According to HISS, N on Si's site with added H near the interface of pseudomorphic Si0.75Ge0.25 on Si(001) (0.3 Å into the Si0.75Ge0.25 from interface 1) (remark: one site in one model; shallow levels aren't counted; the passivant doesn't stay bonded at the defect) has a charge state with the lowest formation energy at every Fermi level in the Si0.75Ge0.25 gap of 0.00 e.
At the RPBE//rev-vdW-DF2 level, the reaction CH3CHCH2* → CH3CCH2* + H* on Si/Ti-terminated Ti5Si3(0001) (remark: the program warned about an electronic state) shows an activation energy from the adsorbed reactant of 0.90 eV and an apparent activation barrier, referenced to the gas-phase reactant of 0.04 eV.
At the HSE06 on r2SCAN geometries level, an O atom (bonded to 1 In and 3 Zn; to 1 In and 2 Zn without the defect; 3.57 Å from the defect) at an O vacancy (charge 0; the missing O was bonded to 2 In and 2 Zn; nearest metals Zn at 1.7 Å, In at 1.9 Å, In at 2.3 Å, Zn at 2.3 Å and Zn at 2.9 Å) in amorphous In-Zn-O with In:Zn = 1:5 (remark: such values missed their lab check; a learned potential made the glass; it may ionize in a larger cell) shows a NQCC C_Q for ¹⁷O of 3.35 MHz.
According to HSE06 (partly with r2SCAN force constants) + T-matrix, Pb on Si's site in 3C-SiC in F-43m (neutral) (remark: not checked against measurements; from a small supercell, whose images affect the defect strongly) has a ν_res, lowest resonant scattering frequency of phonons, sharp or broad, from phase shifts of 3.4 THz.
At the DFT (r2SCAN) level, an In atom (bonded to 6 O; to 5 O without the defect; 3.21 Å from the defect) at an O vacancy (charge +2; the missing O was bonded to 2 In and 1 Zn; nearest metals Zn at 2.3 Å, In at 2.5 Å, In at 2.9 Å, Zn at 3.2 Å and In at 3.2 Å) in amorphous In-Zn oxide (In:Zn = 5:1) (remark: such values missed their lab check, which had only other elements; a learned potential made the glass) shows a ¹¹⁵In C_Q of 291 MHz and an electric field gradient asymmetry parameter of 0.57.
At the rev-vdW-DF2 level, an ordered monolayer of the alcohol C8H18O (R-OH → RO* + H*, R = octyl, H* on a surface anion) on unfunctionalized MgO(100) (3.79 molecules per nm², 1 per cell) (remark: this kind of calculation missed its lab check; such changes were mostly too negative; protons moved, so the layer isn't quite the equation's product) shows a surface-dipole contribution to the work function change on coating (vacuum-level step, no band bending) of -0.49 eV.
At the hybrid DFT (HSE06) level, Be on Al's site next to C on N's site in wurtzite AlN in P63mc (charge -1, spin 1/2, about C3v symmetry, nucleus: Al with 4 N at 1.89 to 1.90 Å, 4.79 Å from the atom with the most spin, mean of 3 alike) (remark: the isotropic part lacks core polarization) shows a smallest-magnitude principal value of the ²⁷Al hyperfine tensor of 6.60 MHz, a principal ²⁷Al hyperfine coupling of second-largest magnitude of 6.77 MHz and a ²⁷Al principal hyperfine constant A_ii (largest in magnitude) of 9.78 MHz.
According to rev-vdW-DF2, CFCCHC(CF2)O on Al/Cu-terminated θ-CuAl2(101) (remark: the surface itself rearranges) has a net Bader charge of the adsorbate of -3.21 e, a ΔWF on adsorption, 1.41 nm² per adsorbate of 0.23 eV and a harmonic ν_max of the adsorbate of 3077 cm^-1.
At the r2SCAN on r2SCAN+rVV10 geometries level, a surface Cu atom (bonded to H and 9 Cu, and to Si of the adsorbate; 0.1 Å above the adsorbate-free surface's top heavy atom; one of 2 alike) beside intact adsorbed (di-sec-butylamino)silane on clean Cu(111) surface (coverage 1.14 per nm²) shows a Bader effective charge of copper in the ground state of -0.01 e, a q_Bader(Cu) with the core hole (hole charge included) of 0.50 e and a peak-to-peak variation of the initial-state copper 2p3/2 shift among like atoms of 0.09 eV.
At the LAK on r2SCAN geometries level, InGaZnO4 (R3m) with B on 11.1% of the In sites (1.4×10²¹ cm⁻³) (crystal with Ga and Zn in separate layers, periodic array of neutral dopants, at the undoped r2SCAN lattice, site symmetry m, no spin-orbit coupling) (remark: not checked against measurements; another form is close in energy, and other methods may prefer it) shows a calculated minimum filled-to-empty band gap E_gap of the doped material across the Brillouin-zone sampling points of 1.910 eV.
According to r2SCAN+rVV10, the band of the Si-O stretch of OH bonded to Si (mixed with the bend of OH bonded to Si; the lower in wavenumber of 2 such; one mode per cell) at the reacting site after the step O-H* + MoCl5 → O-MoCl4* + HCl on SiO2(101) (α-cristobalite, 4.9 single silanols/nm²) (1.6 nm² cell) (remark: such values missed their lab check in r2SCAN+rVV10; the product may have lower forms) has a harmonic wavenumber of 917 cm^-1.
According to r2SCAN+rVV10, a surface Al atom (bonded to 3 O, and to S of the adsorbate; level with the adsorbate-free surface's top heavy atom) beside reacted EtSH (split into C2H5S (on Al) and H (on O)) on pristine surface of amorphous Al2O3 (coverage 0.90 per nm²) (remark: one small patch, and a learned potential made the glass; other products may be lower) has a d_min(Al–O) of 1.71 Å, a largest bonded Al–O distance of 1.84 Å and a distance from surface Al to the bonded S atom of the adsorbate of 2.20 Å.
According to rev-vdW-DF2, SiH3 adsorbed on Si-terminated tetragonal WSi2(112) precovered with 4.0 N(CH3)2 per nm² (1.24 nm² cell) has a net Bader charge of the adsorbate of -0.08 e, a ΔΦ_ads of 0.16 eV and a harmonic ν_max of the adsorbate of 2161 cm^-1.
At the DFT (r2SCAN) level, heavily doped BAs (F-43m) with 1.56% substitution of B by Sn ([Sn] = 5.7×10²⁰ cm⁻³) (periodic array of neutral dopants, at the undoped r2SCAN lattice, no spin-orbit coupling) (remark: not checked against measurements) shows an ε_F − ε_c for rigid undoped-host bands at matched electron concentration of 0.199 eV and a g(E_F) of the undoped host in the rigid-band model at equal electron concentration of 4.6e+21 per eV per cm³.
At the rev-vdW-DF2 level, an ordered monolayer of the alkyne C8H6 (R-C≡CH → RCC* + ½ H2, R = phenyl) on bare Ir(111) surface (5.24 molecules per nm², 2 per cell) (remark: this kind of calculation missed its lab check) shows a ML thickness (top atom of uncoated substrate to top atom of film, leaving out H) of 6.1 Å.
According to rev-vdW-DF2, PH* dissociation to H* and P* on the Rh(100) surface (remark: not checked against measurements) has a ΔE_rxn (species adsorbed separately) of -0.41 eV.
According to DFT (r2SCAN), tungsten carbide in P-6m2, No. 187 (WC-type structure, in uniaxial strain normal to (10-10), lateral lattice held) has a W-C bond length (most elongated bond of this type) under a tensile strain of 15% of 2.414 Å, a W-C bond length (most elongated bond of this type) under a tensile strain of 18% of 2.476 Å, a W-C bond length (most elongated bond of this type) under a tensile strain of 21% of 2.550 Å, a W-C bond length (most elongated bond of this type) under a tensile strain of 24% of 2.634 Å and a W-C bond length (most elongated bond of this type) under a tensile strain of 27% of 2.732 Å.
According to G0W0@ωB97X-D3(BJ)//ωB97X-D3(BJ), gaseous ZnEt(SH) (name: ethyl(sulfanyl)zinc) has an ionisation energy of occupied level 1, counted from the highest, degenerate levels grouped of 9.5 eV.
At the HSE06 on r2SCAN geometries level, Ni on Ga's site at the As core of the perfect 60° dislocation in gallium arsenide in F-43m, No. 216 (Burgers vector 1/2⟨110⟩, line along ⟨110⟩, glide plane (111), core structure: glide set, with a 5/7 ring and a single period, one defect per 16.0 Å of line) (remark: the same calculation in r2SCAN missed its lab check in Si; includes the potential of a charged line, which depends on the cell) shows a binding energy to the dislocation (positive = attractive) at a Fermi level 0.17 eV above the VBM of 1.46 eV and a binding energy to the dislocation (positive = attractive) at a Fermi level 1.08 eV above the VBM of 0.42 eV.
At the RPBE on rescaled rev-vdW-DF2 geometries level, Ru substituted for one Ta atom 3.7 Å beneath the N-terminated (10-11) surface of ε-TaN (remark: the same calculation in rev-vdW-DF2 missed its lab check on pure metals) shows a ΔE_sub (Ru from Ru(s), Ta to Ta(s)) of 4.03 eV.
According to DFT (r2SCAN), a free-standing 1.24 nm thick (010) film of TiSi2 in Fddd (with a the shortest axis and c the longest, 18 atomic layers, both faces Si-terminated and cut 0.72 Å above the next Ti layer, with 4.9 Cl atoms/nm² adsorbed in an ordered layer on the top face, 300 K, current along [100]) (remark: not checked against measurements) has a width-normalised ballistic conductance for a chemical potential shift of -0.2 eV of 8.24 G₀/nm, a width-normalised ballistic conductance for a chemical potential shift of -0.1 eV of 7.93 G₀/nm, a width-normalised ballistic conductance for a chemical potential shift of +0.1 eV of 6.29 G₀/nm and a width-normalised ballistic conductance for a chemical potential shift of +0.2 eV of 6.05 G₀/nm.
According to LAK with a full core hole on r2SCAN geometries, an O atom (neighbours Zn at 1.96 Å (which has 4 O), Zn at 2.02 Å (4 O), Zn at 2.08 Å (3 O), In at 2.26 Å (6 O); 2.35 Å from the defect) at an O vacancy (charge 0; the missing O was bonded to 4 Zn; nearest metals Zn at 1.6 Å, Zn at 1.6 Å, Zn at 1.7 Å, Zn at 2.1 Å and Ga at 3.5 Å) in amorphous In-Ga-Zn-O (In:Ga:Zn = 5:1:6) (1 eV broadening, energy scale calibrated to ZnO's measured peak) (remark: not checked against measurements; a learned potential made the glass) has a σ_peak (O K-edge absorption, 1st of 3 peaks) of 1.37 Mb, an oxygen K-edge photoabsorption cross section at peak 2 of 3 of 0.57 Mb and a peak absorption cross section σ_peak at the oxygen K edge (3rd peak out of 3) of 0.45 Mb.
According to PBE0-D3(BJ)//ωB97X-D3(BJ), the gas-phase ligand-exchange reaction GaF3 + GeH4 → GaHF2 + GeH3F (remark: not checked against measurements) has an enthalpic barrier at 298 K from infinitely separated reactants along the singlet reaction path of 20.5 kJ/mol.
According to DFT (r2SCAN), C on B's site next to Si on B's site in BN in F-43m (charge 0, atom: C with 3 N at 1.49 to 1.53 Å and 1 Si at 1.87 Å, part of the defect) has a ground-state partial charge on carbon from Bader analysis of 0.37 e.
According to hybrid DFT (HSE06), Y on Hf's site next to interstitial Cu in monoclinic HfO2 in P21/c (in its lowest form at each charge) (remark: the supercell may bias an open shell's anisotropy; not checked against measurements) has a Fermi level above E_V at which the stable charge state changes between +2 and +1, for a hydrostatic volume change of -1.5% of 0.872 eV, a Fermi level above E_V at which the stable charge state changes between +2 and +1, for a hydrostatic volume change of +1.5% of 0.898 eV, a (+2/+1) charge transition level above the VBM at -2% biaxial strain in the (001) plane of 0.896 eV, a (+2/+1) charge transition level above the VBM at +2% biaxial strain in the (001) plane of 0.930 eV, an ε(+2/+1) − E_VBM under [100] uniaxial stress at -1% strain of 0.881 eV and an ε(+2/+1) − E_VBM under [100] uniaxial stress at +1% strain of 0.877 eV.
At the HSE06 on r2SCAN geometries level, Mg-substituted AlSb (F-43m, Al-site dopant fraction 6.25%, dopant concentration 1.1×10²¹ cm⁻³) (periodic array of neutral dopants, at the undoped r2SCAN+rVV10 lattice, no spin-orbit coupling) (remark: not checked against measurements) shows an energy of the L-point electron valley measured from the conduction-band edge, without doping of 0.191 eV, a doping-induced shift of the L valley relative to the conduction band edge of 0.063 eV, a conduction band energy at the Γ point with respect to the CBM in the pristine host of 0.524 eV and a doping-induced shift of the Γ valley relative to the conduction band edge of 0.100 eV.
At the PBEsol on HSE06 geometries level, an aluminum-for-silicon substitution neighboring a titanium-for-hafnium substitution (Al_Si–Ti_Hf) in zircon-type hafnium silicate (charge +2, spin 3/2, about C1 symmetry, nucleus: Ti with 7 O at 1.93 to 2.30 Å, part of the defect, 4.64 Å from the atom with the most spin) (remark: transition-metal guests' couplings missed their lab check; the orbital term is left out, and may be large) shows a ⁴⁷Ti anisotropic hyperfine coupling b (A∥ = a + 2b) of 0.03 MHz.
At the DFT (PBEsol) level, a 4-atom manganese nucleus on the surface of monolayer MoSe2 (lowest form found, unreacted with the surface) (remark: the same calculation in r2SCAN+rVV10 missed its lab check) shows a binding energy per atom relative to isolated adatoms (positive = bound) of 0.98 eV and a cluster binding energy per atom with respect to atoms in vacuum (> 0 if bound) of 2.08 eV.
At the r2SCAN+rVV10 level, the reaction Y* + F* + SiH4(g) → YH* + SiH3F(g) at a top Y atom (originally bonded to 3 O and 3 F) on fluorine-terminated bixbyite-type Y2O3(111) with a F surface density of 3.1 nm⁻² (1.94 nm² cell) (remark: not checked against measurements) shows a reaction energy of ligand uptake of 1.32 eV.
According to DFT (r2SCAN), a Ga atom (neighbours O at 1.90, 1.91, 1.92, 1.98, 2.18 and 2.28 Å; nearest metal In at 2.93 Å; 2.86 Å from the defect) at interstitial H (charge +1; as a hydroxyl; nearest metals Ga at 2.4 Å, Ga at 2.5 Å, In at 2.7 Å, Ga at 2.9 Å and Ga at 3.0 Å) in amorphous In-Ga-Zn-O (In:Ga:Zn = 2:3:1) (remark: such values missed their lab check; a learned potential made the glass; the sign means little, as η is near 1) has a ⁷¹Ga quadrupolar coupling constant C_Q of 19.4 MHz and an electric field gradient asymmetry parameter of 0.96.
According to HSE06 on r2SCAN+rVV10 geometries, germanium-doped Hf0.75Zr0.25O2, monoclinic P21/c polymorph, 6.25% cation-site doping (stress-free, one quasi-random Hf23Zr7Ge2O64 cell) (remark: not checked against measurements) has a highest occupied energy level vs. that of the polar Pca2_1 polymorph, aligned on the anions of 0.07 eV and a CBM position referenced to the CBM of the polar Pca21 phase, using anion alignment of -0.26 eV.
According to r2SCAN on HSE06 geometries, In on Ga's site next to Mg on Ga's site in wurtzite GaN in P63mc (charge 0, spin 1/2, about C1 symmetry, nucleus: Ga with 4 N at 1.91 to 1.96 Å, 1.91 Å from the atom with the most spin, the 3rd highest in isotropic coupling's size of 3 such) (remark: may not be the lowest state of this charge; the cell is far too small for this state; sensitive to the k-mesh; the isotropic part lacks core polarization; in a test radical the isotropic part was over 25% off the all-electron value) has an A_iso(⁶⁹Ga) of -28.9 MHz and a b(⁶⁹Ga) (axial hf term, A∥ = a + 2b) of -0.55 MHz.